Calculated properties

MgNiO2 in Pmmm, -1.5% uniaxial strain along [001] / PBEsol+U / highest spin moment of any atom 1.711 Bohr magnetons
TiPtCu2 in P4/mmm / hybrid DFT (HSE06) (remark: doubtful: a missing or small moment may come from starting with too little spin, or none) / density of states within about 0.2 eV of the Fermi energy 0.855 states/eV per atom / average Fermi velocity 3.431 10⁵ m/s / elastic stiffness constant C11 189.1 GPa / elastic stiffness constant C12 201.4 GPa / elastic stiffness constant C13 131.2 GPa / elastic stiffness constant C33 184.6 GPa